HgSc(CO3)2 [No. 2]
functional: r2SCAN
5d orbital population per Hg atom (occupied states): 9.9
VBM-referenced center of mass of the occupied Hg 5d partial DOS: -5.02 eV
3d orbital population per Sc atom (occupied states): 1.2
VBM-referenced center of mass of the occupied Sc 3d partial DOS: -4.27 eV
2p orbital population per C atom (occupied states): 1.4
VBM-referenced center of mass of the occupied C 2p partial DOS: -6.44 eV

C2H10AlB5N2O10 [No. 7]
functional: r2SCAN+rVV10
⟨q_Bader⟩(N): -1.17 e
⟨q_Bader⟩(H): 0.34 e
⟨q_Bader⟩(Al): 2.58 e
⟨q_Bader⟩(B): 2.43 e
⟨q_Bader⟩(C): 0.33 e
⟨q_Bader⟩(O): -1.64 e

C4H14CoN2O6P2 [No. 15]
functional: r2SCAN+rVV10
⟨q_Bader⟩(N): -1.17 e
⟨q_Bader⟩(H): 0.11 e
⟨q_Bader⟩(Co): 1.40 e
⟨q_Bader⟩(C): 0.30 e
⟨q_Bader⟩(P): 3.66 e
⟨q_Bader⟩(O): -1.52 e

AgGa14Al [No. 123]
functional: r2SCAN
atomic volume: 17.6 Å3/atom

TiFeAs [No. 129]
functional: r2SCAN
minimum iron–arsenic bond distance d_min: 2.50 Å
minimum titanium–arsenic bond distance d_min: 2.58 Å

IOCl [No. 14]
functional: r2SCAN+rVV10
effective electron mass at 7° to the a direction: 0.68 m₀
electron effective mass along the b axis: 0.99 m₀
effective electron mass at 7° to the ab-plane normal: 2.3 m₀

Ce5CuSn3 [No. 193]
functional: r2SCAN
mean Bader atomic volume of cerium: 24.6 Å3
mean Bader atomic volume of copper: 23.4 Å3
mean Bader atomic volume of tin: 38.7 Å3

Zr5MoRu4 [P4/mmm]
functional: r2SCAN
wavelength of the dip in reflectivity: 440 nm
reflectivity at the dip wavelength: 50 %

half-Heusler NbIrGe [F-43m]
functional: r2SCAN
B/G: 2.45
longitudinal sound velocity: 5.36 km s⁻¹
transverse wave speed cT: 2.75 km s⁻¹
average acoustic velocity: 3.09 km s⁻¹
Debye temperature TD: 351 K
minimum lattice contribution to the thermal conductivity: 0.88 W/mK

BaPtTeO6 [P312]
functional: r2SCAN
C11: 201 GPa
C12: 109 GPa
C13: 59.9 GPa
C33: 122 GPa
C44: 36.6 GPa
C15: -13.7 GPa

Ag2PbP2O7 [No. 2]
functional: r2SCAN
modulus of rigidity: 11.5 GPa
modulus of elasticity: 31.1 GPa
ν: 0.36
theoretical density: 5.93 g/cm³
bulk modulus: 28.8 GPa
universal elastic anisotropy (AU): 5.9

AgUCl6 [No. 12]
functional: r2SCAN+rVV10
effective mass of electrons: 42.00 m₀

K3Y3PuS8 [No. 166]
functional: r2SCAN+rVV10
minimum plutonium–sulfur bond distance d_min: 2.70 Å
minimum yttrium–sulfur bond distance d_min: 2.75 Å
minimum potassium–sulfur bond distance d_min: 3.18 Å

LiCuPdCl6 [P42nm]
functional: r2SCAN
formation energy from the elements: -0.94 eV/atom

Cd2ZnTeO6 [R3]
functional: r2SCAN
theoretical Eg (direct): 1.60 eV
theoretical band gap including spin-orbit coupling: 1.58 eV

SrGa3Al9O19 [No. 194]
functional: r2SCAN
effective mass of electrons: 0.48 m₀

jadeite (NaAlSi2O6) [No. 15]
functional: r2SCAN
⟨q_Bader⟩(Na): 0.89 e
⟨q_Bader⟩(Al): 2.61 e
⟨q_Bader⟩(Si): 3.34 e
⟨q_Bader⟩(O): -1.69 e

Ti4VSi3 [No. 140]
functional: r2SCAN
reflectivity at 450 nm: 50 %
reflectivity at 550 nm: 49 %
reflectivity at 633 nm: 47 %
reflectivity at 650 nm: 46 %

C10H20N2NiS4 [P21/c]
functional: r2SCAN+rVV10
mean Bader atomic volume of nitrogen: 11.0 Å3
mean Bader atomic volume of hydrogen: 6.7 Å3
mean Bader atomic volume of nickel: 12.9 Å3
mean Bader atomic volume of carbon: 8.9 Å3
mean Bader atomic volume of sulfur: 27.7 Å3

Ba2CaPd4Ge3 [No. 115]
functional: r2SCAN
5p orbital population per Ba atom (occupied states): 6.0
band center ε_5p − EF of occupied Ba states: -13.51 eV
4d orbital population per Pd atom (occupied states): 9.4
band center ε_4d − EF of occupied Pd states: -3.19 eV
4s orbital population per Ge atom (occupied states): 1.6
band center ε_4s − EF of occupied Ge states: -8.47 eV

YMgHg2 [No. 225]
functional: r2SCAN
4d orbital population per Y atom (occupied states): 2.9
band center ε_4d − EF of occupied Y states: -2.34 eV
5d orbital population per Hg atom (occupied states): 9.9
band center ε_5d − EF of occupied Hg states: -7.98 eV

RbCoF4 [No. 2]
functional: HSE06
theoretical Eg: 4.14 eV

BaSr2PbCl8 [No. 47]
functional: r2SCAN+rVV10
VBM-referenced center of mass of the occupied Cl 3p partial DOS: -1.37 eV

ScAmO3 [Pnma]
functional: r2SCAN
absolute local spin moment on Am including SOC: 5.21 μ_B
total ms (with SOC): 5.83 μB per formula unit

Y2CuAuSi2 [No. 187]
functional: r2SCAN
remark: metallic, and in good metals electrons carry most of the heat
B/G: 1.96
longitudinal sound velocity: 5.02 km s⁻¹
transverse wave speed cT: 2.76 km s⁻¹
average acoustic velocity: 3.08 km s⁻¹
Debye temperature TD: 339 K
minimum lattice contribution to the thermal conductivity: 0.80 W/mK

Sr2WN3 [No. 2]
functional: r2SCAN
mean Bader atomic volume of strontium: 18.0 Å3
mean Bader atomic volume of tungsten: 13.9 Å3
mean Bader atomic volume of nitrogen: 17.9 Å3

Hg2ZnCl6 [C2/c]
functional: r2SCAN+rVV10
⟨q_Bader⟩(Hg): 0.92 e
⟨q_Bader⟩(Zn): 1.18 e
⟨q_Bader⟩(Cl): -0.50 e

K2AsBr5 [I4mm]
functional: r2SCAN+rVV10 shifted to the HSE06 gap
long-wavelength refractive index: 1.98
high-frequency dielectric constant ε∞: 3.94
refractive index n (λ = 589 nm): 2.09
birefringence in the long-wavelength limit: 0.243
birefringence value (Δn) at λ = 589 nm: 0.314
Abbe number: 12

KCeON [R3m]
functional: HSE06
theoretical Eg (direct): 3.23 eV
theoretical band gap including spin-orbit coupling: 3.09 eV
theoretical minimum vertical band gap in the presence of SOC: 3.09 eV

Ba2Ca2BiSbN [No. 107]
functional: r2SCAN+rVV10
ρλ product along the least favorable axis: 43.8 ×10⁻¹⁶ Ω m²

La6Sb3P2Te [No. 12]
functional: r2SCAN+rVV10
density of electronic states at εF: 0.22 per eV per atom

Ba2UBe2P4 [No. 12]
functional: r2SCAN
Fermi-level DOS projected onto Ba 5d orbitals (per eV per Ba atom): 0.11
Fermi-level DOS projected onto U 6d orbitals (per eV per U atom): 0.082
Fermi-level DOS projected onto U 5f orbitals (per eV per U atom): 0.92
Fermi-level DOS projected onto P 3p orbitals (per eV per P atom): 0.027